Calculated properties

With r2SCAN+rVV10, we obtain for orthorhombic ordered RbMg0.5Zn0.5P [Ibam, orthorhombic] a density-of-states mass of conduction electrons of 0.43 m₀, a N_c at room temperature of 7.2e+18 per cm³, an energy separation to the next conduction band of 0.41 eV, a m_h* of 0.73 m₀, a density-of-states mass m_d* for holes of 2.0 m₀ and a hole effective density of states (Nv) at room temperature of 7e+19 per cm³.

Calculations on monoclinic V2MgO6 [C2/m, monoclinic] with r²SCAN yield a density-of-states mass of conduction electrons of 7.3 m₀, a N_c at room temperature of 5e+20 per cm³, an energy separation to the next conduction band of 0.00 eV, a m_h* of 4.9 m₀, a density-of-states mass m_d* for holes of 4.6 m₀ and a hole effective density of states (Nv) at room temperature of 2.5e+20 per cm³.

Calculations on monoclinic KH3Se2O8 [P2_1/c, monoclinic] with r²SCAN yield a density-of-states mass of conduction electrons of 0.73 m₀, a N_c at room temperature of 1.6e+19 per cm³, an energy separation to the next conduction band of 0.50 eV, a m_h* of 23 m₀, a density-of-states mass m_d* for holes of 18 m₀ and a hole effective density of states (Nv) at room temperature of 1.9e+21 per cm³.

With r²SCAN, we obtain for hexagonal MnNa2H9 [P-62m, hexagonal] a density-of-states mass of conduction electrons of 4.6 m₀, a N_c at room temperature of 2.5e+20 per cm³, an energy separation to the next conduction band of 0.00 eV, a m_h* of 5.6 m₀, a density-of-states mass m_d* for holes of 5.5 m₀ and a hole effective density of states (Nv) at room temperature of 3.3e+20 per cm³.

Calculations on scheelite-type AgIO4 with r²SCAN yield a density-of-states mass of conduction electrons of 0.37 m₀, a N_c at room temperature of 5.6e+18 per cm³, an energy separation to the next conduction band of 2.23 eV, a m_h* of 3.6 m₀, a density-of-states mass m_d* for holes of 9.5 m₀ and a hole effective density of states (Nv) at room temperature of 7.4e+20 per cm³.

Calculations on Th4CmO10 [I4/mmm] with r²SCAN yield a density-of-states mass of conduction electrons of 4.2 m₀, a N_c at room temperature of 2.2e+20 per cm³, a spacing of the two lowest conduction bands in the spin channel of the CBM of 2.93 eV, a m_h* of 1.9 m₀, a density-of-states mass m_d* for holes of 3.8 m₀ and a hole effective density of states (Nv) at room temperature of 1.9e+20 per cm³.

With r²SCAN, we obtain for orthorhombic Al4CaS7 [Pmn2_1, orthorhombic] a density-of-states mass of conduction electrons of 0.90 m₀, a N_c at room temperature of 2.2e+19 per cm³, an energy separation to the next conduction band of 0.06 eV, a m_h* of 2.9 m₀, a density-of-states mass m_d* for holes of 4.6 m₀ and a hole effective density of states (Nv) at room temperature of 2.5e+20 per cm³.

With r²SCAN, we obtain for monoclinic CsUO5SeCl [P2_1/c, monoclinic] a density-of-states mass of conduction electrons of 30 m₀, a N_c at room temperature of 4.1e+21 per cm³, an energy separation to the next conduction band of 0.00 eV, a m_h* of 5.7 m₀, a density-of-states mass m_d* for holes of 5.6 m₀ and a hole effective density of states (Nv) at room temperature of 3.3e+20 per cm³.

Calculations on tetragonal EuLiPS4 [I4_1/acd, tetragonal] with r²SCAN yield a density-of-states mass of conduction electrons of 2.2 m₀, a N_c at room temperature of 8.2e+19 per cm³, a spacing of the two lowest conduction bands in the spin channel of the CBM of 0.00 eV, an exchange splitting between the conduction band minima of the two spin channels of 0.07 eV, a density-of-states mass m_d* for holes of 29 m₀ and a hole effective density of states (Nv) at room temperature of 4e+21 per cm³.

With r²SCAN, we obtain for rhombohedral NpRb6O6 [R-3, rhombohedral] a density-of-states mass of conduction electrons of 1.3 m₀, a N_c at room temperature of 3.6e+19 per cm³, a spacing of the two lowest conduction bands in the spin channel of the CBM of 0.49 eV, an exchange splitting between the conduction band minima of the two spin channels of 0.00 eV, a density-of-states mass m_d* for holes of 25 m₀ and a hole effective density of states (Nv) at room temperature of 3.1e+21 per cm³.

Calculations on trigonal Mo2ScNaO8 [P-3m1, trigonal] with r²SCAN yield a density-of-states mass of conduction electrons of 3.5 m₀, a N_c at room temperature of 1.6e+20 per cm³, an energy separation to the next conduction band of 0.00 eV, a m_h* of 3.8 m₀, a density-of-states mass m_d* for holes of 6.7 m₀ and a hole effective density of states (Nv) at room temperature of 4.3e+20 per cm³.

With r²SCAN, we obtain for monoclinic Al2CdGeO6 [C2/c, monoclinic] a density-of-states mass of conduction electrons of 0.39 m₀, a N_c at room temperature of 6.1e+18 per cm³, an energy separation to the next conduction band of 2.54 eV, a m_h* of 8.9 m₀, a density-of-states mass m_d* for holes of 13 m₀ and a hole effective density of states (Nv) at room temperature of 1.2e+21 per cm³.

Calculations on triclinic CrRa2N3 [P-1, triclinic] with r²SCAN yield a density-of-states mass of conduction electrons of 2.0 m₀, a N_c at room temperature of 7e+19 per cm³, an energy separation to the next conduction band of 0.43 eV, a m_h* of 6.3 m₀, a density-of-states mass m_d* for holes of 9.0 m₀ and a hole effective density of states (Nv) at room temperature of 6.8e+20 per cm³.

With r2SCAN+U, we obtain for Ra2MnZrO6 [Fm-3m] a density-of-states mass of conduction electrons of 8.7 m₀, a N_c at room temperature of 6.4e+20 per cm³, a spacing of the two lowest conduction bands in the spin channel of the CBM of 0.00 eV, a m_h* of 3.2 m₀, a density-of-states mass m_d* for holes of 13 m₀ and a hole effective density of states (Nv) at room temperature of 1.2e+21 per cm³.

With r2SCAN+rVV10, we obtain for rhombohedral TbKTeSe [R3m, rhombohedral] a density-of-states mass of conduction electrons of 1.4 m₀, a N_c at room temperature of 4e+19 per cm³, an energy separation to the next conduction band of 2.12 eV, a m_h* of 0.60 m₀, a density-of-states mass m_d* for holes of 1.2 m₀ and a hole effective density of states (Nv) at room temperature of 3.3e+19 per cm³.

With r²SCAN, we obtain for trigonal Rb3TmB2O6 [P-3m1, trigonal] a density-of-states mass of conduction electrons of 0.56 m₀, a N_c at room temperature of 1.1e+19 per cm³, an energy separation to the next conduction band of 2.23 eV, a m_h* of 2.1 m₀, a density-of-states mass m_d* for holes of 3.8 m₀ and a hole effective density of states (Nv) at room temperature of 1.9e+20 per cm³.

With r2SCAN+rVV10, we obtain for CsLiHg2Cl6 [R-3] a density-of-states mass of conduction electrons of 0.67 m₀, a N_c at room temperature of 1.4e+19 per cm³, an energy separation to the next conduction band of 0.85 eV, a m_h* of 5.0 m₀, a density-of-states mass m_d* for holes of 14 m₀ and a hole effective density of states (Nv) at room temperature of 1.3e+21 per cm³.

Calculations on tetragonal MgCsAs [P4/nmm, tetragonal] with r2SCAN+rVV10 yield a density-of-states mass of conduction electrons of 0.52 m₀, a N_c at room temperature of 9.3e+18 per cm³, an energy separation to the next conduction band of 0.48 eV, a m_h* of 0.86 m₀, a density-of-states mass m_d* for holes of 2.3 m₀ and a hole effective density of states (Nv) at room temperature of 8.7e+19 per cm³.

Calculations on monoclinic Na3CrCO7P [P2_1/m, monoclinic] with r2SCAN+U yield a density-of-states mass of conduction electrons of 9.5 m₀, a N_c at room temperature of 7.4e+20 per cm³, a spacing of the two lowest conduction bands in the spin channel of the CBM of 0.14 eV, a density-of-states mass m_d* for holes of 21 m₀, a hole effective density of states (Nv) at room temperature of 2.4e+21 per cm³ and a splitting between the top valence band and the next same-spin band of 0.02 eV.

With r²SCAN, we obtain for rhombohedral PtMgO3 [R3c, rhombohedral] a density-of-states mass of conduction electrons of 4.6 m₀, a N_c at room temperature of 2.5e+20 per cm³, an energy separation to the next conduction band of 0.49 eV, a m_h* of 1.9 m₀, a density-of-states mass m_d* for holes of 7.6 m₀ and a hole effective density of states (Nv) at room temperature of 5.3e+20 per cm³.

With r²SCAN, we obtain for hexagonal CuCe3GeS7 [P6_3, hexagonal] a density-of-states mass of conduction electrons of 9.3 m₀, a N_c at room temperature of 7.1e+20 per cm³, a spacing of the two lowest conduction bands in the spin channel of the CBM of 0.00 eV, an exchange splitting between the conduction band minima of the two spin channels of 0.30 eV, a density-of-states mass m_d* for holes of 20 m₀ and a hole effective density of states (Nv) at room temperature of 2.2e+21 per cm³.

Calculations on LaTaON2 [Pmc21] with r²SCAN yield a density-of-states mass of conduction electrons of 0.63 m₀, a N_c at room temperature of 1.3e+19 per cm³, an energy separation to the next conduction band of 0.57 eV, a m_h* of 2.1 m₀, a density-of-states mass m_d* for holes of 3.5 m₀ and a hole effective density of states (Nv) at room temperature of 1.6e+20 per cm³.

With r2SCAN+rVV10, we obtain for C14H11N2O11Tb [P-1] a density-of-states mass of conduction electrons of 5.7 m₀, a N_c at room temperature of 3.4e+20 per cm³, an energy separation to the next conduction band of 0.13 eV, a m_h* of 45 m₀, a density-of-states mass m_d* for holes of 16 m₀ and a hole effective density of states (Nv) at room temperature of 1.5e+21 per cm³.

With r²SCAN, we obtain for Li5NI2 [Immm] a density-of-states mass of conduction electrons of 0.75 m₀, a N_c at room temperature of 1.6e+19 per cm³, an energy separation to the next conduction band of 1.12 eV, a m_h* of 6.0 m₀, a density-of-states mass m_d* for holes of 9.9 m₀ and a hole effective density of states (Nv) at room temperature of 7.8e+20 per cm³.